Simulation summary

When Hg on Zr's site in monoclinic ZrO2 [P21/c] (charge -1, spin 1/2, about C1 symmetry, nucleus: Zr with 7 O at 2.06 to 2.29 Å, 2.11 Å from the atom with the most spin) is calculated with PBEsol on HSE06 geometries (remark: this charge is never the stable one; the isotropic part is numerically unsure by about 3 MHz; the isotropic part lacks core polarization), the a_iso(⁹¹Zr) is 6.97 MHz.

We ran HSE06 hybrid DFT on the titanium–carbon complex (Ti_Hf–C_O) in hafnium zirconate [Pc] (polar orthorhombic phase, Hf and Zr in alternate (001) planes, charge +1, spin 1/2, on the O site with 2 Hf and 1 Zr at a mean 2.11 Å, about C1 symmetry, nucleus: Zr with 6 O at 2.03 to 2.28 Å and 1 C at 2.59 Å, 2.59 Å from the atom with the most spin) (remark: hardly checked against measurements for such a metal; this charge is never the stable one; the isotropic part is numerically unsure by about 3 MHz; the isotropic part lacks core polarization) and found that its a_iso(⁹¹Zr) is -71.4 MHz.